DFT results

LiMnI₃ (P6₃22, no. 182); r2SCAN+U+rVV10; magnetic moment per atom: 0.00 μB per atom